Simulation summary

compound  method  d_min(C–Mo), adsorbate C to surface Mo [Å]  d_min(H–Mo), adsorbate H to surface Mo [Å]  d_min(O–Mo), adsorbate O to surface Mo [Å]  intramolecular C–H bond length of the adsorbed species [Å]  longest intra-adsorbate C-C bond length [Å]  intramolecular C–O bond length of the adsorbed species [Å]
CH₂C(O)CHCHCHCHCH on the (110) surface of molybdenum  rev-vdW-DF2  2.16  2.08  2.12  1.15  1.47  1.37